We ran PBEsol on the (10-10) surface of Re2N (#194) (9.8-Å-thick slab) and found that its work function is 5.35 eV.

We ran r2SCAN on the (001) surface of ZrTiSi4 (C2/m) (7.2 Å film) and found that its work function is 4.29 eV.